Compound & Space group & System & Functional & Remark & Result \\
\hline
amorphous indium gallium zinc oxide with an atomic ratio of In:Ga:Zn = 2:2:1 & - & O atom (bonded to 2 In and 1 Ga at 1.81 to 2.13 Å), defect-free, quenched sample 4 & r2SCAN with semicore states & such values missed their lab check; a learned potential made the glass & quadrupole coupling C_Q of ¹⁷O 4.94 MHz \\
substrate-free Hf$_{0.5}$Zr$_{0.5}$O$_{2}$ film 6 cation layers thick, cut parallel to the (-111) plane of the monoclinic P21/c crystal & - & Hf and Zr in alternate planes, bare, doped with 1 Ge for Hf per 44 Å² cell, dopants in the second cation layer & LDA on r2SCAN+rVV10 geometries & not checked against measurements & solution energy (taking up rutile GeO2 and giving off monoclinic HfO2) 1.040 eV per Ge; change on doping in the vacuum-level step (face near the dopants minus far face) -0.09 eV \\
gas-phase reaction e + CH$_{2}$BrI → CH$_{2}$I + Br⁺ + 2e & - & - & CCSD(T)//ωB97X-D3(BJ) & - & thermochemical threshold energy at 0 K 14.37 eV \\
amorphous form of InGaZnO$_{4}$ & - & O atom (bonded to 3 Ga and 1 Zn at 1.91 to 2.06 Å), defect-free, quenched sample 2 & LAK on r2SCAN geometries & such values missed their lab check; a learned potential made the glass & quadrupole coupling C_Q of ¹⁷O -2.74 MHz \\
AlRu & Pm-3m & in compression along [111], other stresses relaxed & r2SCAN meta-GGA & past the first instability in r2SCAN & strain energy (at 12% compressive strain) 309.8 meV/atom; strain energy (at 14% compressive strain) 452.3 meV/atom; strain energy (at 16% compressive strain) 632.4 meV/atom; strain energy (at 18% compressive strain) 855.6 meV/atom; strain energy (at 20% compressive strain) 1128.4 meV/atom; strain energy (at 22% compressive strain) 1460.0 meV/atom \\
non-polar orthorhombic (Pbcn) HfO2 with Ce on 12.5% of the cation sites, with the dopants filling adjacent cation planes in turn, normal to the polar phase's c axis & - & stress-free, Hf28Ce4O64 cell & r2SCAN+rVV10 & - & shortest edge of the pseudocubic cell 5.000 Å; middle edge of the pseudocubic cell 5.222 Å; longest edge of the pseudocubic cell 5.665 Å \\
amorphous indium gallium zinc oxide with an atomic ratio of In:Ga:Zn = 2:1:2 & - & Zn atom (bonded to 4 O at 1.88 to 2.17 Å), defect-free, quenched sample 1 & LAK on r2SCAN geometries & such values missed their lab check; a learned potential made the glass & quadrupole coupling C_Q of ⁶⁷Zn -27.4 MHz \\
gas-phase dissociative electron attachment e⁻ + GaCl(NMe2) → Ga(NMe2) + Cl⁻ & - & - & B2GP-PLYP-D3(BJ)//ωB97X-D3(BJ) & not checked against measurements & thermochemical threshold energy at 0 K -1.05 eV \\
dissociative electron attachment to gas-phase WSF$_{3}$ yielding WF$_{3}$⁻ + S & - & - & PBE0-D3(BJ)//ωB97X-D3(BJ) & not checked against measurements & thermochemical threshold energy at 0 K 3.82 eV \\
electron-impact ion-pair formation from gas-phase SiCl$_{2}$(OSiH$_{3}$) yielding SiCl$_{2}$⁻ and rearranged SiH$_{3}$O⁺ & - & - & CCSD(T)//ωB97X-D3(BJ) & not checked against measurements & thermochemical threshold energy at 0 K 8.83 eV \\
the reaction cyclo[CCHCHCHCH]* → cyclo[CCCHCHCH]* + H* on Mo(111) & - & - & harmonic transition-state theory on rev-vdW-DF2 & this method missed its lab check on barriers & log10 of the forward rate constant in s⁻¹ (200 °C) 10.8; log10 of the forward rate constant in s⁻¹ (300 °C) 11.1; log10 of the forward rate constant in s⁻¹ (400 °C) 11.4; log10 of the backward rate constant in s⁻¹ (300 °C, per site at unit coverages) 3.3 \\
the gas-phase reaction BH2(OiPr) → BH2 + OiPr & - & - & ωB97M-V//PBE0-D3(BJ) & not checked against measurements & bond dissociation enthalpy at 298 K 596.3 kJ/mol; Gibbs energy of reaction at 298 K and 1 bar 546 kJ/mol; Gibbs energy of reaction at 500 K and 1 bar 510 kJ/mol; Gibbs energy of reaction at 700 K and 1 bar 475 kJ/mol \\
the gas-phase dissociative electron attachment e⁻ + TaCl4(acac) → TaCl4⁻ + acac & - & acac: acetylacetonato & B2GP-PLYP-D3(BJ)//ωB97X-D3(BJ) & not checked against measurements; a ground state's spin is unsure & thermochemical threshold energy at 0 K 2.89 eV \\
the gas-phase reaction [Nb(NH2)5]2 → 2 Nb(NH2)5 & - & - & a collision-limit estimate on ωB97M-V//PBE0-D3(BJ) & not checked against measurements & log10 of an upper bound on the high-pressure rate constant in s⁻¹ (200 °C) 8.3; log10 of an upper bound on the high-pressure rate constant in s⁻¹ (300 °C) 10.6; log10 of an upper bound on the high-pressure rate constant in s⁻¹ (400 °C) 12.2 \\
antiparallel bilayer of boron phosphide on WS2 in AbA Cb stacking & - & sites lettered from the bottom, anions in capitals, strained to a common lattice & rev-vdW-DF2 & not checked against measurements & electrostatic potential step (vacuum above minus below) 238.4 mV; interlayer shear mode of rigid layers 29.5 cm-1; interlayer breathing mode of rigid layers 57.3 cm-1 \\
γ-Nb$_{4}$N$_{3}$ & I4/mmm & r2SCAN structure & r2SCAN meta-GGA & - & ballistic conductance per area (across the (001) plane) 0.561 ×10¹⁵ S/m²; ballistic conductance per area (across the (100) plane) 0.756 ×10¹⁵ S/m²; ballistic conductance per area (across the (110) plane) 0.717 ×10¹⁵ S/m²; ballistic conductance per area (across the (101) plane) 0.752 ×10¹⁵ S/m²; ballistic conductance per area (across the (111) plane) 0.728 ×10¹⁵ S/m² \\
calcium-doped HfO$_{2}$, antipolar orthorhombic phase (Pbca), 6.25% of cation sites doped, 3.12% of oxygen sites vacant as compensation & - & stress-free, one quasi-random Hf30Ca2O62 cell & DFT-LDA & not checked against measurements & shortest edge of the pseudocubic cell 4.948 Å; middle edge of the pseudocubic cell 5.039 Å; longest edge of the pseudocubic cell 5.192 Å \\
splitting of surface-bound Ta(HBr)(NH)Br into surface-bound Ta(NH)Br and HBr on the nitrogen-terminated (10-11) face of the epsilon phase of TaN & - & - & harmonic transition-state theory on optB88-vdW//rev-vdW-DF2 & the same calculation in rev-vdW-DF2 missed its lab check on barriers; the saddle is mainly another motion than the bond's breaking; further bonds break past the saddle & log10 of the forward rate constant in s⁻¹ (200 °C) 7.5; log10 of the forward rate constant in s⁻¹ (300 °C) 8.4; log10 of the forward rate constant in s⁻¹ (400 °C) 9.0; log10 of the backward rate constant in s⁻¹ (300 °C, per site at unit coverages) 4.9 \\
cation-codoped polar orthorhombic HfO$_{2}$ containing Si (3.12% of cation sites) and Sn (3.12% of cation sites) & - & stress-free, one quasi-random Hf30SiSnO64 cell & r2SCAN+rVV10 & not checked against measurements & lattice constant a 5.251 Å; lattice constant b 5.001 Å; lattice constant c 5.032 Å \\
gas-phase reaction Hf(OH)(OMe)3 → Hf(OH)(OMe)2 + OMe & - & - & r2SCAN-D4//PBE0-D3(BJ) & not checked against measurements & bond dissociation enthalpy at 298 K 460.0 kJ/mol \\
O vacancy close to the interface between SiO$_{2}$ and 4H-SiC(11-20) & - & 0.6 Å into the amorphous SiO2 from interface 1, at a site bonded to 2 Si & HSE06 hybrid DFT & one site in one model; this method missed its lab check; includes rebonding & vertical level above valence band of 4H-SiC (charge +2 to +1) 1.87 eV; relaxation energy after the vertical transition (charge +2 to +1) 1.87 eV; mass-weighted displacement ΔQ between the charge states (+2/+1) 5.3 amu^½ Å \\
gas-phase TS for protolytic formation of Nb(NH$_{2}$NH)Cl$_{4}$ from NbCl$_{5}$ and N$_{2}$H$_{4}$ with release of HCl & - & singlet path, step 2 of 2 & ωB97X-D3(BJ) & - & H-Cl distance (bond that the reaction forms) 1.70 Å; H-Cl Mayer bond order (bond that the reaction forms) 0.45 \\
single silicon vacancy near the boundary between SiO$_{2}$ and (001) Si$_{0.75}$Ge$_{0.25}$ epitaxially strained to Si & - & 2.0 Å into the Si0.75Ge0.25 from interface 2, at a site bonded to 4 Si & HSE06 hybrid DFT & one site in one model; one charge is only metastable; a nearby site is lower; a lower state of another sort isn't counted; the defect moves or rebonds away from this site; includes a wider rearrangement of the stack; the carrier is trapped on other atoms nearby; not converged with the cell's size; this method missed its lab check & transition level above valence band of Si0.75Ge0.25 (+1/0) -1.27 eV; transition level below conduction band of Si0.75Ge0.25 (+1/0) 2.19 eV; transition level above valence band of amorphous SiO2 (+1/0) 3.12 eV; transition level below conduction band of amorphous SiO2 (+1/0) 4.35 eV \\
β-Ga$_{2}$O$_{3}$ & C2/m & point defect Fe$_{\mathrm{Ga}}$, octahedral Ga site, charge +2, 3 unpaired electrons, no free-carrier scattering, 1e20 defects/cm³ & PBEsol (partly with r2SCAN force constants) + T-matrix and Boltzmann transport & the same calculation in r2SCAN missed its lab check on dopants that give free carriers; leaves out scattering by the defect's spin or reorientation; the change in the bonds probably reaches beyond the atoms calculated; the longest shear waves are probably too slow; sensitive to a small gap between the defect's levels & mean phonon-defect scattering rate from the mass change alone (1 THz) 0.0036 ns⁻¹ \\
the gas-phase dissociative ionization e⁻ + HONO → NO2 + H⁺ + 2 e⁻ & - & parent molecule: nitrous acid & B2GP-PLYP-D3(BJ)//ωB97X-D3(BJ) & this method's mean absolute error is over its lab check's limit & thermochemical threshold energy at 0 K 16.65 eV \\
Si–N bond rupture upon HCl attack on the silicon nitride model compound Si(OH)$_{3}$-NH$_{2}$ in aqueous media & - & 3 further explicit waters, etchant at 1 mol/L, its parts already together, an alternative to the lowest path found, direct path with no adduct & LC-ωPBE-D3(BJ)/SMD//B3LYP-D4 & this method missed its lab check; ωB97M-V's Si-N barriers are far below those from measured etch rates & Gibbs energy barrier at 25 °C (largest rise from the reactants or any minimum reached first) 54.2 kJ/mol \\
H_i in a-In$_{2}$O$_{3}$ & - & 180-atom sample no. 6, Fermi level at the conduction band minimum, against ½H2 & HSE06 hybrid DFT & a learned potential made the glass; the activation energy is too high, to judge by measurements & lowest formation energy plus long-range migration barrier (charge +1) -0.23 eV \\
Si & - & V$_{\mathrm{Si}}$-Te$_{\mathrm{Si}}$, charge -1, spin 1/2, about Cs symmetry, nucleus: Si with 4 Si at 2.36 Å, 4.01 Å from the atom with the most spin, mean of 2 alike & r2SCAN on HSE06 geometries & - & net spin on the atom (in its Voronoi cell) 0.018 electrons \\
Ge–Si bond-breaking step for Ge(OSiH$_{3}$)$_{2}$(SiH$_{3}$)-SiH$_{3}$ + OH⁻ in aqueous solution (cluster model of the SiGe underlying the native oxide) & - & 3 further explicit waters, etchant at 1 mol/L, associative path & PBE0-D3(BJ)/SMD//B3LYP-D4 & this method missed its lab check; the change with temperature is unreliable; rough, as its top isn't a saddle; ωB97M-V's barriers for Ge and SiGe are far above those from measured etch rates & log10 of the Eyring rate per bond in s⁻¹ (80 °C, 1 mol/L of etchant) 0.3 \\
gaseous trimethylborane (BMe3) & - & B atom (bonded to 3 C), isolated molecule & r2SCAN+rVV10 & - & bond length B-C 1.57 Å \\
clean β2(2×4) reconstruction of GaAs(001) & - & reaction PH3(g) → PH2* + H* (dissociative adsorption) at the two atoms of one dimer (bare As and bare As), the dimer is a top one, 2.55 nm² cell & RPBE//r2SCAN+rVV10 & r2SCAN+rVV10 missed its lab check on barriers & activation barrier (from the adsorbed state) 1.42 eV; transition-state energy (relative to the separated reactants) 1.27 eV; reverse barrier (from an intermediate) 1.02 eV \\
gadolinium-doped TiO$_{2}$ anatase with interstitial hydrogen (1 Gd in place of Ti and 1 H_int in 8 formula units) & - & lowest arrangement found, stress-free, space group P1, the ideal anatase cell's axes a ≤ b & DFT (PBEsol) & not checked against measurements & lattice constant a 3.758 Å; lattice constant b 3.781 Å; lattice constant c 10.183 Å; volume per formula unit 36.17 Å³; largest deviation of a cell angle from 90° 1.1 degrees \\